Simulation summary

| compound | symmetry | case | theory | remark | work function [eV] |
|---|---|---|---|---|---|
| Ni2Al3 | P-3m1 | free-standing 1.4 nm thick (11-20) film, 7 atomic layers | RPBE on rescaled r2SCAN geometries | this method missed its lab check on elements' work functions | 4.60 |